Calculated properties

Within r2SCAN-L, AlB5N6 in P3m1 (at 5 GPa) is found to have a V/N of 6.6 Å3/atom.
Within vdW-DF2, ordered W₀.₅Mo₀.₅Rh₃ in P6̄m2 (remark: doubtful: it includes the strain energy of another functional's geometry) is found to have a formation energy from the elements of -0.11 eV per atom.